Al₂AsSb (space group P4/mmm) was studied in OFR2, where its volume equals 20.8 Å³ per atom.
InMoO4F (space group C2/m) (-1.5% uniaxial strain along [001]) was studied in r2SCAN, where its volume equals 16.9 Å³ per atom.
Mo₃NbS₂Se₆ (space group P3m1) was studied in r²SCAN+D3(BJ), where its volume equals 20.2 Å³ per atom.
Within MACE-MPA-0 (machine-learned potential), AgLu₃O₆ (space group P2/m) is found to have a volume of 13.3 Å³ per atom.